{"formula": "gaseous Gd(iPr-guan)3", "case": "from the crystal with space group P-1, 2 formula units per primitive cell", "xc": "rev-vdW-DF2", "electric dipole moment [D]": 0.03, "minimum harmonic wave number [cm⁻¹]": 30, "average Gd-N bond distance [Å]": 2.410}
{"formula": "α-cristobalite SiO2(101) with 4.9 single silanols per nm²", "case": "C atom (in C4H13N2Sn; bonded to 3 H and N; one of 4 alike) of the adsorbed product of the step O-Sn(NMe2)3* → O-SnH(NMe2)2* + MeN=CH2 (earlier: Sn(NMe2)4 binds at O-H and loses NMe2 as HNMe2), coverage 0.61 per nm²", "xc": "r2SCAN+rVV10", "remark": "the product may have lower forms", "smallest bond length d(C–H) [Å]": 1.09, "longest C-H bond distance [Å]": 1.10, "C-N bond distance [Å]": 1.47, "vertical position with respect to the top non-H surface atom prior to adsorption [Å]": 2.0}
{"formula": "amorphous InGaZnO4 (cooled at 270 K/ps)", "case": "Zn atom (neighbours O at 1.90, 1.91, 1.99 and 2.22 Å; nearest metal Zn at 2.68 Å; 2.7 Å from the defect) at an O vacancy (charge +2; the missing O was bonded to 2 Ga and 1 Zn; nearest metals Ga at 2.1 Å, Ga at 2.7 Å, Zn at 2.7 Å, Ga at 3.4 Å and Zn at 3.9 Å)", "xc": "r²SCAN", "remark": "not checked against measurements; a learned potential made the glass; without the cell's charged background, about 0.2 eV higher per unit of positive charge; with the core hole its sign may differ", "initial-state Zn 1s core-level shift (CLS) from the mean Zn binding energy in the defect-free film [eV]": 0.40, "defect-induced initial-state shift in the Zn 1s binding energy of the same atom [eV]": 0.93}
{"formula": "hydroxylated monoclinic ZrO₂(001), with 7.5 bridging OH per nm²", "case": "etch step *Zr + *OH + HF(g) → *Zr-F + H2O(g) (HF turning OH into H2O), 1.07 nm² surface cell", "xc": "transition-state theory on RPBE//r2SCAN+rVV10", "remark": "not checked against measurements; the products lie above the transition state", "log10 of the rate in s⁻¹ at which a free site reacts over the barrier with the gas at 1 Torr, 600 °C": 1.9}
{"formula": "amorphous multicomponent oxide with In, Ga and Zn cations in a mole ratio of 1:1:2", "case": "O atom (bonded to 1 In, 1 Ga and 1 Zn; 2.95 Å from the defect) at an O vacancy (charge +2; the missing O was bonded to 2 Ga and 1 Zn; nearest metals Ga at 1.7 Å, Zn at 1.9 Å, Ga at 1.9 Å, Zn at 3.3 Å and In at 3.3 Å)", "xc": "LAK on r2SCAN geometries", "remark": "such values missed their lab check; a learned potential made the glass; the structure isn't a minimum in HSE06; includes a lasting rearrangement of the glass", "¹⁷O quadrupole coupling constant (C_Q) [MHz]": 5.00}
{"formula": "polar orthorhombic (Pca21) Hf₀.₅Zr₀.₅O₂ with Sc on 6.25% of the cation sites and compensating vacancies on 1.56% of the O sites", "case": "(001) film, -2% biaxial strain, Hf₁₅Zr₁₅Sc₂O₆₃ SQS cell, homogeneous polarization switching with polar and spacer layers interchanged", "xc": "GGA-PBEsol", "remark": "not checked against measurements", "ferroelectric switching barrier [meV per formula unit]": 52.9, "E_reversed − E_initial (dopants fixed in place) [meV per formula unit]": 18.5, "P_s = ΔP/2 along the c axis [μC cm⁻²]": 55.9}
{"formula": "the gas-phase reaction Al(CH3CH(CH2)CH3)2(hfac) → AlH(CH3CH(CH2)CH3)(hfac) + CH3C(CH2)CH3", "case": "hfac: hexafluoroacetylacetonate", "xc": "transition-state theory on r2SCAN-D4//PBE0-D3(BJ) with Lindemann falloff", "remark": "the same calculation in ωB97M-V missed its lab check on main-group rates", "log10 of the pressure-dependent rate constant in s⁻¹ at 300 °C and 100 Pa of N₂": -2.5}
{"formula": "an isolated pair of neutral O and Fe atoms", "case": "lowest electronic state found", "xc": "scalar-relativistic r2SCAN", "excitation energy from the lowest to the next electron configuration found at 0.45 Å [eV]": 0.17, "excitation energy from the lowest to the next electron configuration found at 0.5 Å [eV]": 0.25, "excitation energy from the lowest to the next electron configuration found at 0.6 Å [eV]": 0.33, "excitation energy from the lowest to the next electron configuration found at 0.7 Å [eV]": 0.22, "excitation energy from the lowest to the next electron configuration found at 0.8 Å [eV]": 0.02, "excitation energy from the lowest to the next electron configuration found at 0.9 Å [eV]": 0.15}